Simulation summary

When ZrBr (R-3m) is calculated with r2SCAN with spin–orbit coupling (remark: The undoped crystal's own electrons and holes change the coefficient by 10 μV/K or more up to 10²⁰ per cm³ at 300 K, up to 10²⁰ at 600 K and up to 10²⁰ at 900 K, and the second set's often at heavier doping and lower temperature too. Those values, of which some even have their sign reversed, hang on the gap, and on giving electrons and holes the same relaxation time. r2SCAN usually makes a gap too narrow. HSE06 gives these bands a gap of 0.14 eV), the relaxation-time-normalized electrical conductivity of the undoped crystal at 300 K is 4.3 ×10¹⁸ per Ω m s, the relaxation-time-normalized electrical conductivity of the undoped crystal at 600 K is 9.8 ×10¹⁸ per Ω m s and the relaxation-time-normalized electrical conductivity of the undoped crystal at 900 K is 15 ×10¹⁸ per Ω m s. When GaGeMoO6 (P42nm) (at 600 K) is calculated with r2SCAN+U, the phonon thermal conductivity is 7.9 W/mK, the lattice contribution to thermal conductivity in the isotopically pure limit is 8.0 W/mK, the lattice thermal conductivity at a grain size of 100 nm is 6.1 W/mK, the lattice thermal diffusivity (D_lat) is 2.1 mm²/s, the volumetric heat capacity at constant volume is 3.72 MJ/(m³ K) and the heat-capacity-weighted anharmonic phonon linewidth as a percentage of frequency is 3.6. We ran r2SCAN and r2SCAN+rVV10 on orthorhombic SiP2 (Pnma) and found that its ε_inf is 8.52, its phonon contribution to the static permittivity is 0.65, its refractive index n is 2.92, its optical birefringence is 0.556, its R (below E_g) is 0.240 and its electronic polarisability is 10.5 Å³ per formula unit. When positive charge carriers (holes) in SrGeO3 (#2) is calculated with r2SCAN with spin–orbit coupling (remark: The holes are so heavy that they may hop rather than move in bands, which the calculation assumes), the thermopower S with 1e+18 carriers/cm³ at 900 K is 800 μV K⁻¹, the thermopower S with 1e+19 carriers/cm³ at 900 K is 602 μV K⁻¹, the thermopower S with 1e+20 carriers/cm³ at 900 K is 403 μV K⁻¹ and the thermopower S with 1e+21 carriers/cm³ at 900 K is 204 μV K⁻¹. We ran r²SCAN on K2GdF5 (#62) (remark: without LO-TO splitting) and found that its top zone-centre optical mode is 442 cm-1. When positive charge carriers (holes) in β-BeO is calculated with PBEsol on HSE06 bands with spin–orbit coupling (remark: The power factor isn't converged with the carriers' mesh of wavevectors), the a-axis conductivity mass at 300 K is 1.4 m_0 and the conductivity effective mass along the c axis at 300 K is 2.9 m_0. When beta-V3S is calculated with r²SCAN (remark: without LO-TO splitting), the top zone-centre optical mode is 459 cm-1. We ran r2SCAN+U on manganite (MnO(OH)) and found that its average self-force constant of Mn is 324 N/m, its average self-force constant of O is 275 N/m and its average self-force constant of H is 192 N/m. We ran HSE06 with spin–orbit coupling on electrons in Ca7NbSi2N9 (P21/m) and found that its maximum S²σ/τ at 300 K is 4.6 ×10¹⁰ W/(m K² s), its maximum S²σ/τ at 600 K is 12 ×10¹⁰ W/(m K² s) and its maximum S²σ/τ at 900 K is 17 ×10¹⁰ W/(m K² s). We ran r2SCAN+rVV10 on BaTiAs2 (#63) (remark: has imaginary modes) and found that its most negative phonon frequency is -18 cm-1. When AuO (#15) (at 600 K) is calculated with r²SCAN, the phonon frequency at which cumulative κ_lat reaches 50% of the total is 66 cm-1 and the phonon frequency at which cumulative κ_lat reaches 90% of the total is 169 cm-1. When AgC3O2N4H3 (#2) is calculated with r2SCAN and r2SCAN+rVV10, the maximum polar-mode LO frequency ω_LO is 3220 cm-1. When dolomite-type SrSn(BO3)2 (#148) is calculated with HSE06, the ε_inf is 2.92, the refractive index n is 1.71, the optical birefringence is 0.113, the R (below E_g) is 0.069 and the electronic polarisability is 11.1 Å³ per formula unit. When positive charge carriers (holes) in Ga3AsTe2Se (#8) is calculated with HSE06 with spin–orbit coupling, the thermopower S with 1e+18 carriers/cm³ at 300 K is 419 μV K⁻¹, the thermopower S with 1e+19 carriers/cm³ at 300 K is 232 μV K⁻¹, the thermopower S with 1e+20 carriers/cm³ at 300 K is 96 μV K⁻¹ and the thermopower S with 1e+21 carriers/cm³ at 300 K is 37 μV K⁻¹. When Ta2MoRh (Fm-3m) is calculated with PBEsol with spin–orbit coupling, the resistivity ρ at 300 K is 35.0 μΩ cm. We ran r2SCAN+rVV10 on Ag2SnTeSe2 (#36) and found that its average self-force constant of Ag is 49 N/m, its average self-force constant of Sn is 163 N/m, its average self-force constant of Te is 101 N/m and its average self-force constant of Se is 114 N/m.